* CaCu₅ (No. 191): DFT-r2SCAN density of states N(E) averaged over approximately EF ± 0.4 eV 0.379 states/eV per atom
* TiGeSi (No. 15), (001) facet, 10.8 Å thick: DFT (LDA) density of states N(E) averaged over approximately EF ± 0.2 eV 0.651 states/eV per atom